Calculated properties

Calculations on a Si dangling bond (two O neighbors and one Si neighbor) near the interface between SiO<sub>2</sub> and Si<sub>0.75</sub>Ge<sub>0.25</sub>(110) pseudomorphically strained to Si (1.4 Å into the amorphous SiO2 from interface 1, total charge 0, reaction: Si-H + H2O → Si-OH + H2) with RPBE (remark: one path at one site in one model; not checked against measurements) yield a forward barrier of 1.66 eV. With ωB97M-V//PBE0-D3(BJ), we obtain for the gas-phase reaction LaCp2I → LaCp2 + I (remark: not checked against measurements) a bond dissociation enthalpy at 298 K of 393.9 kJ/mol, a Gibbs energy of reaction at 298 K and 1 bar of 362 kJ/mol, a Gibbs energy of reaction at 500 K and 1 bar of 339 kJ/mol and a Gibbs energy of reaction at 700 K and 1 bar of 315 kJ/mol. With HISS, we obtain for the oxygen vacancy with adjacent nitrogen substitution (2 N for 2 O) close to the interface of amorphous SiO<sub>2</sub> on amorphous InGaZnO<sub>4</sub> (model 2) (d<sub>int</sub> = 0.5 Å (in a-InGaZnO<sub>4</sub>, from interface #2)) (remark: one site in one model; one charge is only metastable; the glass itself may hold the carrier; the defect moves or rebonds away from this site; includes a wider rearrangement of the stack; the same calculation in HSE06 missed its lab check) a transition level above valence band of amorphous InGaZnO4 (0/-2) of 4.06 eV. With RPBE, we obtain for Ge at the Σ5 (310)[001] symmetric tilt grain boundary in fcc Cu (one solute atom per 0.81 nm²) (remark: only its sign in r2SCAN was checked against measurements) a Rice-Wang change in the work of separation per solute atom (negative if embrittling) (solute left where the cleavage finds it) of -0.41 eV. Calculations on the gas-phase reaction Mo(cyclo[CH2CHCHCHCHCHCH])(CO)2 + B(OH)(OSiH3)2 → MoH(cyclo[CH2CHCHCHCHCHCH])(OB(OSiH3)2)(CO)2 (second reactant: a molecular model of boron's hydroxyl; surface modeled: silica) with transition-state theory with Eckart tunneling on r²SCAN-D4//ωB97X-D3(BJ) (remark: not checked against measurements) yield a log10 of the rate constant in cm³ molecule⁻¹ s⁻¹ (100 °C, high-pressure limit) of -14.3, a log10 of the rate constant in cm³ molecule⁻¹ s⁻¹ (200 °C, high-pressure limit) of -14.7, a log10 of the rate constant in cm³ molecule⁻¹ s⁻¹ (300 °C, high-pressure limit) of -15.0 and a log10 of the rate constant in cm³ molecule⁻¹ s⁻¹ (400 °C, high-pressure limit) of -15.1. Calculations on Ru diffusion by exchange with a vacancy in nickel monosilicide (NiSi) (Pnma) (substitutional on the Ni site, paired with a Ni vacancy, b < a < c setting) with RPBE on r²SCAN geometries (remark: the same calculation in r2SCAN missed its lab check) yield an activation energy of diffusion at a fixed vacancy concentration of 2.59 eV. With a collision-limit estimate on ωB97M(2)//PBE0-D3(BJ), we obtain for the gas-phase reaction Rh(MeCp)(CO)2 → Rh(MeCp)(CO) + CO (remark: not checked against measurements; a ground state's spin is unsure) a log10 of an upper bound on the high-pressure rate constant in s⁻¹ (200 °C) of -7.5, a log10 of an upper bound on the high-pressure rate constant in s⁻¹ (300 °C) of -3.1 and a log10 of an upper bound on the high-pressure rate constant in s⁻¹ (400 °C) of 0.1. Calculations on the gas-phase reaction SiMe3(OEt) → SiMe2(OEt) + Me with a collision-limit estimate on PBE0-D3(BJ) (remark: not checked against measurements) yield a log10 of an upper bound on the high-pressure rate constant in s⁻¹ (200 °C) of -22.5, a log10 of an upper bound on the high-pressure rate constant in s⁻¹ (300 °C) of -15.3 and a log10 of an upper bound on the high-pressure rate constant in s⁻¹ (400 °C) of -10.3. Calculations on gas-phase cleavage of Ti(OH)<sub>3</sub>⁺ into Ti(OH)<sub>2</sub> and OH with charge retention on OH with ωB97M-V//ωB97X-D3(BJ) (remark: not checked against measurements) yield a dissociation energy at 0 K of 10.57 eV. Calculations on randomly distributed Si vacancies in titanium monosilicide (TiSi) (Pnma) (c = 6.2/100 per lattice site, or 12% relative to Si sites only, static ions, directional average) with LDA + Kubo-Greenwood on PBEsol geometries (remark: not checked against measurements; may be somewhat high, as the method gives the perfect crystal a resistivity too; the host has few or slow carriers, so it may be off severalfold) yield a residual resistivity of 157 μΩ cm and a residual resistivity per defect concentration of 25 μΩ cm per % of sites. Calculations on the initial uptake of (2,4-dimethylpentadienyl)(ethylcyclopentadienyl)ruthenium after the inhibitor aniline (100 Pa; a layer with a one-molecule gap in each cell wherever it stays) on Ru(0001) (bare) versus SiOCH, represented by methylated amorphous SiO<sub>2</sub> with 2.8 Si–CH<sub>3</sub> and 1.4 OH per nm² (p<sub>precursor</sub> = 10 Pa) with transition-state theory on optB88-vdW//r²SCAN+rVV10 (no better than guessing on published processes) (remark: r2SCAN+rVV10 missed its lab check on sticking probabilities; first steps on ideal surfaces, not a film's selectivity; one patch of a glass that a learned potential made; the slab may have a lower form; this approach missed its lab check on selectivity; uptake on Ru(0001) may be too high; uptake on SiOCH is rough) yield a log10 of the uptake rate on Ru(0001) over that on SiOCH (250 °C) of 7.7 and a log10 of the uptake rate on Ru(0001) over that on SiOCH (350 °C) of 6.8. Calculations on a two-atom system of uncharged Ga and Ru in free space (lowest-energy state found, separate α and β spatial orbitals) with scalar-relativistic PBE0 (remark: unlike r2SCAN's) yield a net number of unpaired spins (2 Å apart) of 3.